At the r2SCAN level, an In atom (bonded to 5 O; 3.10 Å from the defect) at an O vacancy holding one H (charge +1; as H on metal; the missing O was bonded to 1 Ga and 2 Zn; nearest metals Ga at 1.8 Å, Zn at 2.1 Å, Zn at 2.8 Å, In at 3.1 Å and Ga at 3.7 Å) in amorphous InGaZnO4 of low density (4.75 g/cm³) (remark: not checked against measurements; a learned potential made the glass; without the cell's charged background, about 0.2 eV higher per unit of positive charge; with the core hole its sign may differ) shows an initial-state In 1s core-level shift (CLS) from the mean In binding energy in the defect-free film of 0.30 eV and an initial-state indium 1s core-electron binding energy minus that of the same atom without the defect of 0.22 eV. At the r2SCAN level, an In atom (with a share of the trapped electrons; neighbours O at 2.10, 2.11, 2.16 and 2.29 Å; nearest metal In at 3.20 Å; 2.28 Å from the defect) at an O vacancy (charge 0; the missing O was bonded to 3 In; nearest metals In at 1.8 Å, In at 2.3 Å, In at 2.3 Å, In at 3.1 Å and In at 3.6 Å) in amorphous In-Ga-Zn oxide (In:Ga:Zn = 10:1:1) (remark: not checked against measurements; a learned potential made the glass; it may ionize in a larger cell; with the core hole its sign may differ) shows an initial-state In 1s core-level shift (CLS) from the mean In binding energy in the defect-free film of 0.53 eV and an initial-state indium 1s core-electron binding energy minus that of the same atom without the defect of 0.27 eV. According to r2SCAN, an In atom (bonded to 4 O and 1 H; to 5 O without the defect; 1.94 Å from the defect) at an O vacancy holding one H (charge +1; as H on metal; the missing O was bonded to 2 In and 1 Ga; nearest metals Ga at 1.7 Å, In at 2.1 Å, In at 2.8 Å, Ga at 3.1 Å and Ga at 3.2 Å) in a-In-Ga-O (cation ratio In:Ga = 1:1) (remark: not checked against measurements; a learned potential made the glass; without the cell's charged background, about 0.2 eV higher per unit of positive charge; with the core hole its sign may differ) has an initial-state In 1s core-level shift (CLS) from the mean In binding energy in the defect-free film of 0.60 eV and an initial-state indium 1s core-electron binding energy minus that of the same atom without the defect of 0.75 eV. According to r2SCAN, an In atom (bonded to 6 O; 2.58 Å from the defect) at interstitial H (charge +1; as a hydroxyl; nearest metals Zn at 2.4 Å, Ga at 2.5 Å, In at 2.6 Å, In at 2.7 Å and In at 2.7 Å) in amorphous InGaZnO_x (In/Ga/Zn molar ratio 2/1/1) (remark: not checked against measurements; a learned potential made the glass; without the cell's charged background, about 0.2 eV higher per unit of positive charge; with the core hole its sign may differ) has an initial-state In 1s core-level shift (CLS) from the mean In binding energy in the defect-free film of 0.22 eV and an initial-state indium 1s core-electron binding energy minus that of the same atom without the defect of 0.05 eV. According to r2SCAN, an In atom (bonded to 5 O; to 6 O without the defect; 2.23 Å from the defect) at an O vacancy holding one H (charge +1; as H on metal; the missing O was bonded to 1 In and 2 Ga; nearest metals Ga at 1.8 Å, In at 2.2 Å, Ga at 2.3 Å, Ga at 3.4 Å and Ga at 3.7 Å) in a-In-Ga-O (cation ratio In:Ga = 1:5) (remark: not checked against measurements; a learned potential made the glass; without the cell's charged background, about 0.2 eV higher per unit of positive charge; with the core hole its sign may differ) has an initial-state In 1s core-level shift (CLS) from the mean In binding energy in the defect-free film of 0.73 eV and an initial-state indium 1s core-electron binding energy minus that of the same atom without the defect of 0.65 eV. At the r2SCAN level, an In atom (bonded to 5 O; 2.52 Å from the defect) at an O vacancy holding two H (charge +2; as one H on metal and a hydroxyl; the missing O was bonded to 3 In and 1 Ga; nearest metals Ga at 1.8 Å, In at 2.3 Å, In at 2.5 Å, In at 2.5 Å and Ga at 3.6 Å) in amorphous InGaZnO_x (In/Ga/Zn molar ratio 2/1/2) (remark: not checked against measurements; a learned potential made the glass; without the cell's charged background, about 0.2 eV higher per unit of positive charge; with the core hole its sign may differ) shows an initial-state In 1s core-level shift (CLS) from the mean In binding energy in the defect-free film of 0.31 eV and an initial-state indium 1s core-electron binding energy minus that of the same atom without the defect of 0.04 eV. At the r2SCAN level, an In atom (with a share of the trapped electrons; neighbours O at 2.14, 2.24, 2.27 and 2.31 Å; nearest metal Zn at 2.80 Å; 2.67 Å from the defect) at interstitial H (charge -1; as a hydroxyl; nearest metals In at 2.3 Å, Zn at 2.4 Å, In at 2.5 Å, Zn at 2.5 Å and In at 2.7 Å) in amorphous InGaZnO_x (In/Ga/Zn molar ratio 4/1/1) (remark: not checked against measurements; a learned potential made the glass; it may ionize in a larger cell; metals trap two of the electrons, and in HSE06 such forms are almost never as stable as charge +1; without the cell's charged background, about 0.2 eV higher per unit of positive charge; with the core hole its sign may differ) shows an initial-state In 1s core-level shift (CLS) from the mean In binding energy in the defect-free film of 0.23 eV and an initial-state indium 1s core-electron binding energy minus that of the same atom without the defect of 0.35 eV. According to r2SCAN, an In atom (bonded to 5 O; 2.71 Å from the defect) at interstitial H (charge +1; as a hydroxyl; nearest metals Zn at 2.4 Å, Zn at 2.4 Å, In at 2.7 Å, In at 2.8 Å and In at 2.8 Å) in amorphous In-Ga-Zn oxide (In:Ga:Zn = 2:1:3) (remark: not checked against measurements; a learned potential made the glass; without the cell's charged background, about 0.2 eV higher per unit of positive charge; with the core hole its sign may differ) has an initial-state In 1s core-level shift (CLS) from the mean In binding energy in the defect-free film of 0.20 eV and an initial-state indium 1s core-electron binding energy minus that of the same atom without the defect of 0.42 eV. According to r2SCAN, an In atom (with a share of the trapped electrons; neighbours O at 2.12, 2.13 and 2.28 Å; nearest metal Zn at 2.59 Å; 2.67 Å from the defect) at interstitial H (charge -1; as a hydroxyl; nearest metals In at 2.6 Å, Zn at 2.6 Å, In at 2.7 Å, Zn at 2.7 Å and In at 2.8 Å) in amorphous InGaZnO_x (In/Ga/Zn molar ratio 5/1/6) (remark: not checked against measurements; a learned potential made the glass; the structure isn't a minimum in HSE06; it may ionize in a larger cell; metals trap two of the electrons, and in HSE06 such forms are almost never as stable as charge +1; without the cell's charged background, about 0.2 eV higher per unit of positive charge; with the core hole its sign may differ) has an initial-state In 1s core-level shift (CLS) from the mean In binding energy in the defect-free film of 0.19 eV and an initial-state indium 1s core-electron binding energy minus that of the same atom without the defect of 0.16 eV. According to r2SCAN, an In atom (bonded to 6 O; to 5 O without the defect; 3.84 Å from the defect) at an O vacancy (charge 0; the missing O was bonded to 4 In; nearest metals In at 1.7 Å, In at 1.9 Å, In at 2.1 Å, In at 2.6 Å and Zn at 3.2 Å) in amorphous InGaZnO_x (In/Ga/Zn molar ratio 5/1/3) (remark: not checked against measurements; a learned potential made the glass; it may ionize in a larger cell; with the core hole its sign may differ) has an initial-state In 1s core-level shift (CLS) from the mean In binding energy in the defect-free film of 0.01 eV and an initial-state indium 1s core-electron binding energy minus that of the same atom without the defect of 0.13 eV. According to r2SCAN, an In atom (bonded to 5 O; 3.51 Å from the defect) at an O vacancy (charge +2; the missing O was bonded to 3 In; nearest metals In at 2.1 Å, In at 2.6 Å, In at 3.4 Å, In at 3.5 Å and In at 3.5 Å) in a-In-Zn-O (cation ratio In:Zn = 2:1) (remark: not checked against measurements; a learned potential made the glass; without the cell's charged background, about 0.2 eV higher per unit of positive charge; with the core hole its sign may differ) has an initial-state In 1s core-level shift (CLS) from the mean In binding energy in the defect-free film of 0.31 eV and an initial-state indium 1s core-electron binding energy minus that of the same atom without the defect of 0.00 eV.